| Formula | Symmetry | Method | Result |
|---|---|---|---|
| Zn3Ta14S24 | P1 | r²SCAN | calculated electronic band gap 0.00 eV |
| YInTe2 | R3m, rhombohedral | r2SCAN+rVV10 | average Bader volume per Y atom 16.5 Å3; average Bader volume per In atom 31.1 Å3; average Bader volume per Te atom 43.6 Å3 |
| SrCoIO6 | P312, trigonal | r²SCAN | mean Bader charge on strontium atoms 1.72 e; mean Bader charge on cobalt atoms 1.52 e; mean Bader charge on iodine atoms 3.56 e; mean Bader charge on oxygen atoms -1.13 e |
| NaInTe2 | I4/mcm, tetragonal | r2SCAN+rVV10 | mean Bader charge on sodium atoms 0.87 e; mean Bader charge on indium atoms 0.82 e; mean Bader charge on tellurium atoms -0.84 e |
| HfZr3Bi2P2 | P3m1, trigonal | r²SCAN | ρλ along the worst axis 56.0 ×10⁻¹⁶ Ω m² |
| MgCu8In3 | R3m, rhombohedral | r²SCAN | average Bader volume per Mg atom 5.9 Å3; average Bader volume per Cu atom 13.9 Å3; average Bader volume per In atom 18.6 Å3 |
| Ba4AlAs4 | P42/nmc, tetragonal | r2SCAN+rVV10 | interband ε_2 at 3 eV 5.5; interband ε_2 at 5 eV 8.3 |
| Ta2S3 | P21/m, monoclinic | r²SCAN | occupation n_5d per Ta atom 4.0; centroid of the occupied Ta 5d PDOS (E_F = 0) -3.59 eV; occupation n_3p per S atom 4.4; centroid of the occupied S 3p PDOS (E_F = 0) -4.73 eV |